Simulation summary

| formula | space group | system | method | remark | result |
|---|---|---|---|---|---|
| Be8 O7 P1 | No. 8 | distant dopant pair | LDA | - | net spin moment of the cell 0.000 μB; largest spin moment on one atom 0.000 μB |
| ordered RbCl0.75Br0.25 | No. 139 | sulfur incorporated on the chlorine sublattice (site 1 of 2), substitution level 1/15 | PBEsol | - | net spin moment of the cell 1 μB; largest spin moment on one atom 0.838 μB |
| Ni2B2ClF9 | P1 | close pair | r2SCAN | not the ground state | net spin moment of the cell 8 μB; largest spin moment on one atom 1.777 μB; interaction energy of the pair (negative for attraction) 0.813 eV |
| ordered Cd0.5Hg0.5Te | No. 122 | lead incorporated on the cadmium sublattice, substitution level 1/8 | PBEsol0 | - | net spin moment of the cell 0.000 μB; largest spin moment on one atom 0.000 μB |
| As1 Bi1 Ni1 O5 | No. 2 | neutral nickel-on-arsenic antisite defect, 32-site supercell | LDA | - | net spin moment of the cell 8.995 μB; largest spin moment on one atom 1.532 μB |
| RbTaSBr4 | C2 | neutral Rb interstitial, 28-atom cell | rVV10 | - | net spin moment of the cell 1 μB; largest spin moment on one atom 0.216 μB |
| sodium lithium rhodium hydride (Na2LiRhH6) | No. 225 | neutral lithium monovacancy, 40-site supercell | PBEsol | - | net spin moment of the cell 0.999 μB; largest spin moment on one atom 0.058 μB |
| hafnium vanadium bromide (HfVBr6) | No. 162 | neutral hafnium interstitial, 24-site supercell | vdW-DF-C09 | - | net spin moment of the cell 8.926 μB; largest spin moment on one atom 2.387 μB |